DFT results

MgAg4Zn4 [I4/mmm] was studied in DFT-r2SCAN, where its transition temperature Tc calculated with μ* set to 0.10 equals 0.31 K and its transition temperature Tc calculated with μ* set to 0.16 equals 0.00 K.

Holes in Ba3Bi2MgO9 [P-3m1] was studied in r2SCAN+SOC (remark: The undoped crystal's own electrons and holes change the coefficient by 10 μV/K or more up to 10²¹ per cm³ at 300 K, up to 10²¹ at 600 K and up to 10²¹ at 900 K, and the second set's often at heavier doping and lower temperature too. Those values, of which some even have their sign reversed, hang on the overlap, and on giving electrons and holes the same relaxation time. r2SCAN can close a real gap. HSE06 gives these bands a gap of 0.74 eV), where its thermoelectric power at 300 K and a carrier density of 1e+18 cm⁻³ equals -23 uV/K, its thermoelectric power at 300 K and a carrier density of 1e+19 cm⁻³ equals -8 uV/K, its thermoelectric power at 300 K and a carrier density of 1e+20 cm⁻³ equals 107 uV/K and its thermoelectric power at 300 K and a carrier density of 1e+21 cm⁻³ equals 142 uV/K.

Within DFT-r2SCAN, cuprous phosphate (Cu₃PO₄) [P-3m1] is found to have an averaged Cu self-IFC of 91 N/m, an averaged P self-IFC of 932 N/m and an averaged O self-IFC of 311 N/m.

Within DFT-r2SCAN, α-trisilicon tetranitride [P31c] (evaluated at temperature T = 600 K) is found to have a heat-carrier mean free path (median) of 230 nm, a median phonon group velocity (heat-carrying modes) of 6.3 km s⁻¹ and a median τ of heat-carrying phonons of 32 ps.

Within r2SCAN+rVV10, Na₂ZnBr₄ [Pnma] is found to have a one-dimensional rms displacement of Na atoms at 0 K of 0.078 Å, a one-dimensional rms displacement of Zn atoms at 0 K of 0.054 Å and a one-dimensional rms displacement of Br atoms at 0 K of 0.056 Å.

Within r2SCAN+SOC, holes in Ag2Al2TeSe3 [C2] is found to have a maximum power factor per unit relaxation time (PF/τ) at 300 K of 15 ×10¹⁰ W/(m K² s), a maximum power factor per unit relaxation time (PF/τ) at 600 K of 27 ×10¹⁰ W/(m K² s) and a maximum power factor per unit relaxation time (PF/τ) at 900 K of 32 ×10¹⁰ W/(m K² s).

Ca₂AsPO₇ [Cm] was studied in DFT-r2SCAN, where its maximum e33 over all directions equals 0.87 C/m2, its maximum longitudinal piezoelectric coefficient d33* equals 5.6 pC/N, its maximum shear piezoelectric response d_shear equals 12.8 pC/N, its hydrostatic piezoelectric strain coefficient (magnitude) equals 4.4 pC/N, its effective g33 along the optimum direction equals 69.2 mV m/N and its maximum thickness-mode electromechanical coupling coefficient k_t² equals 5.6 %.

Ge4SiS6 [Cc] was studied in r2SCAN+rVV10 and r2SCAN, where its centre wavenumber of the strongest Raman band equals 222 cm^-1, its area percentage of the strongest Raman peak equals 9, its Raman efficiency of the strongest peak equals 2000 ×10⁻⁹ per cm per sr, its summed Raman efficiency ΣS_i (all peaks) equals 22000 ×10⁻⁹ per cm per sr and its average electronic contribution to the dielectric constant equals 7.43.

Within DFT-r2SCAN, monoclinic digallium trisulfide [Cc] is found to have a one-dimensional root-mean-square displacement of sulfur at 0 K of 5.4 pm, a one-dimensional root-mean-square displacement of sulfur at 300 K of 11.2 pm, a one-dimensional root-mean-square displacement of gallium at 0 K of 4.5 pm and a one-dimensional root-mean-square displacement of gallium at 300 K of 10.7 pm.

Sr₅Si₃ [I4/mcm] was studied in HSE06+SOC, where its a-axis electrical conductivity per relaxation time σ/τ of the undoped material at 300 K equals 17 ×10¹⁸ per Ω m s, its a-axis electrical conductivity per relaxation time σ/τ of the undoped material at 600 K equals 23 ×10¹⁸ per Ω m s, its a-axis electrical conductivity per relaxation time σ/τ of the undoped material at 900 K equals 29 ×10¹⁸ per Ω m s, its intrinsic c-axis conductivity per unit relaxation time (σc/τ) at T = 300 K equals 7.5 ×10¹⁸ per Ω m s, its intrinsic c-axis conductivity per unit relaxation time (σc/τ) at T = 600 K equals 8.0 ×10¹⁸ per Ω m s and its intrinsic c-axis conductivity per unit relaxation time (σc/τ) at T = 900 K equals 9.5 ×10¹⁸ per Ω m s.

Within DFT-r2SCAN, YCuO3 [Pnma] is found to have a vibrational Helmholtz energy A_vib at 50 K of 65 meV atom⁻¹, a vibrational Helmholtz energy A_vib at 100 K of 63 meV atom⁻¹, a vibrational Helmholtz energy A_vib at 200 K of 55 meV atom⁻¹, a vibrational Helmholtz energy A_vib at 298 K of 39 meV atom⁻¹, a vibrational Helmholtz energy A_vib at 600 K of -45 meV atom⁻¹ and a vibrational Helmholtz energy A_vib at 1000 K of -213 meV atom⁻¹.

AgBiO₂ [P2₁/m] was studied in r2SCAN+rVV10, where its averaged Ag self-IFC equals 131 N/m, its averaged Bi self-IFC equals 222 N/m and its averaged O self-IFC equals 153 N/m.

Within r2SCAN+rVV10, CsCl-type barium monotelluride is found to have a calculated SOC-corrected minimum direct gap of 1.17 eV.

The 3d5/2 core orbital of selenium in Mg₂CdSe₃ [Cc] was studied in DFT-HSE06, where its binding energy relative to the valence band maximum equals 51.89 eV.

Within DFT-r2SCAN, X1-neodymium oxyorthosilicate is found to have a one-dimensional rms displacement of Nd atoms at 298 K of 0.069 Å, a one-dimensional rms displacement of Si atoms at 298 K of 0.066 Å and a one-dimensional rms displacement of O atoms at 298 K of 0.086 Å.

Within r2SCAN+U, VB₄O₇ [Cmcm] is found to have a one-dimensional rms displacement of V atoms at 298 K of 0.060 Å, a one-dimensional rms displacement of B atoms at 298 K of 0.058 Å and a one-dimensional rms displacement of O atoms at 298 K of 0.060 Å.

Within r2SCAN+SOC, hole carriers in Cs₃BAs₂ [C2/c] is found to have a thermoelectric power at 900 K and a carrier density of 1e+18 cm⁻³ of 792 uV/K, a thermoelectric power at 900 K and a carrier density of 1e+19 cm⁻³ of 594 uV/K, a thermoelectric power at 900 K and a carrier density of 1e+20 cm⁻³ of 396 uV/K and a thermoelectric power at 900 K and a carrier density of 1e+21 cm⁻³ of 199 uV/K.

Holes in Sr2FeH6 [Fm-3m] was studied in HSE06+SOC (remark: The holes are so heavy that they may hop rather than move in bands, which the calculation assumes), where its thermoelectric power at 900 K and a carrier density of 1e+18 cm⁻³ equals 992 uV/K, its thermoelectric power at 900 K and a carrier density of 1e+19 cm⁻³ equals 793 uV/K, its thermoelectric power at 900 K and a carrier density of 1e+20 cm⁻³ equals 595 uV/K and its thermoelectric power at 900 K and a carrier density of 1e+21 cm⁻³ equals 397 uV/K.

Within r2SCAN+U, MnOF [C2/m] is found to have a volume per atom of 11.2 Å³ per atom.

Within DFT-r2SCAN, Ca₄O₃F₂ [C2/m] is found to have an ε(0) of 9.0.

Within HSE06+SOC, holes in Sr2CaWO6 [Fm-3m] is found to have a thermoelectric power at 600 K and a carrier density of 1e+18 cm⁻³ of 816 uV/K, a thermoelectric power at 600 K and a carrier density of 1e+19 cm⁻³ of 618 uV/K, a thermoelectric power at 600 K and a carrier density of 1e+20 cm⁻³ of 419 uV/K and a thermoelectric power at 600 K and a carrier density of 1e+21 cm⁻³ of 223 uV/K.

Fe₂Cr(PO₄)₃ [R-3c] was studied in r2SCAN+U (remark: without LO-TO splitting), where its highest-frequency Γ mode without LO–TO splitting equals 1211 cm^-1.

La₇Ni₁₆ [I-42m] was studied in DFT-r2SCAN, where its unscreened plasma frequency equals 1.8 eV, its Fermi-surface rms of the electron group velocity equals 0.18 ×10⁶ m/s, its total density of states at EF (spin up + spin down) equals 0.64 per eV per atom, its EPC constant λ equals 0.42, its transport electron-phonon coupling constant equals 0.43 and its energy below which phonons contribute 50% of the transport coupling constant λtr equals 11 meV.

Within r2SCAN+U and HSE06, Ni2PdO4 [Cmmm] is found to have an electronic dielectric constant of 5.61, an ionic dielectric constant of 4.38, a refr. index of 2.37, a Δn of 0.566, a normal-incidence reflectivity from ε∞ of 0.165 and an αe of 10.8 Å³ per formula unit.